r2SCAN-D4 run on Si-AlPO4 (ATS, H⁺ form) finished: E_b(NH3) = 114 kJ mol⁻¹, E_b(H2O) = 58.8 kJ mol⁻¹, E_b(PH3) = 31.3 kJ mol⁻¹
PBE-D3 run on Mg-doped AlAsO4 (ATO framework) with a charge-compensating proton finished: E_b(NH3) = 114 kJ mol⁻¹, E_b(PH3) = 50.1 kJ mol⁻¹, ρ = 2.62 g/cm³, maximum diameter of a sphere that can diffuse through = 4.1 Å